DFT results

Formula; System; Method; Enthalpy of dissolution per solute atom at saturation [eV]; Volume change [Å³ per solute atom]
rock salt vanadium(III) nitride; dilute substitutional oxygen on the nitrogen site (O(N)); DFT (r2SCAN); 1.17; 1.7